crystal; symmetry; functional; result
trigonal Ni2YBaP2; P-3m1; r2SCAN meta-GGA; "Vzz at the Ba nucleus -18.7 ×10²¹ V/m²; electric field gradient asymmetry η at the barium nucleus 0.00; abs(CQ) for Ba 107 MHz; highest NQR transition frequency for Ba 53.4 MHz; Vzz at the Y nucleus -1.61 ×10²¹ V/m²; electric field gradient asymmetry η at the yttrium nucleus 0.00"
hexagonal Ir6WNb; P-6m2; r2SCAN meta-GGA; "Vzz at the Nb nucleus -3.43 ×10²¹ V/m²; electric field gradient asymmetry η at the niobium nucleus 0.00; abs(CQ) for Nb 26.5 MHz; highest NQR transition frequency for Nb 4.42 MHz; Vzz at the W nucleus -6.05 ×10²¹ V/m²; electric field gradient asymmetry η at the tungsten nucleus 0.00"
rhombohedral KBrO3; R3m; r2SCAN meta-GGA; "Vzz at the K nucleus 0.61 ×10²¹ V/m²; electric field gradient asymmetry η at the potassium nucleus 0.00; abs(CQ) for K 0.885 MHz; highest NQR transition frequency for K 0.442 MHz; Vzz at the Br nucleus -46.6 ×10²¹ V/m²; electric field gradient asymmetry η at the bromine nucleus 0.00"
MgRh3B; P63/mmc; r2SCAN meta-GGA; "Vzz at the B nucleus 0.12 ×10²¹ V/m²; electric field gradient asymmetry η at the boron nucleus 0.00; abs(CQ) for B 0.119 MHz; highest NQR transition frequency for B 0.059 MHz"
monoclinic RbH2PO4·H2O; P2_1/c; r2SCAN meta-GGA; "Vzz at the Rb nucleus 3.41 ×10²¹ V/m²; electric field gradient asymmetry η at the rubidium nucleus 0.96; abs(CQ) for Rb 11.0 MHz; highest NQR transition frequency for Rb 6.30 MHz; Vzz at the P nucleus -4.05 ×10²¹ V/m²; electric field gradient asymmetry η at the phosphorus nucleus 0.68"
Ba2TiS4; P21/m; r²SCAN+rVV10; "Vzz at the Ti nucleus 1.26 ×10²¹ V/m²; electric field gradient asymmetry η at the titanium nucleus 0.45; abs(CQ) for Ti 7.51 MHz; highest NQR transition frequency for Ti 1.58 MHz"
monoclinic Sn4GaIn4; P2/m; r2SCAN meta-GGA; "Vzz at the In nucleus -5.66 ×10²¹ V/m²; electric field gradient asymmetry η at the indium nucleus 0.30; abs(CQ) for In 106 MHz; highest NQR transition frequency for In 17.5 MHz; Vzz at the Ga nucleus 2.94 ×10²¹ V/m²; electric field gradient asymmetry η at the gallium nucleus 0.53"
orthorhombic Np2SrN4; Cmcm; r2SCAN meta-GGA; "Vzz at the Sr nucleus 0.74 ×10²¹ V/m²; electric field gradient asymmetry η at the strontium nucleus 0.71; abs(CQ) for Sr 5.43 MHz; highest NQR transition frequency for Sr 0.867 MHz"